DFT results

Task: estimate the r²SCAN result for Y2Zn2In3 (Cmcm).
Answer: cell volume per atom 23 Å^3/atom

Q: What does r²SCAN give for La2NiCu2 (C2/m)?
A: The cell volume per atom is 22 Å^3/atom.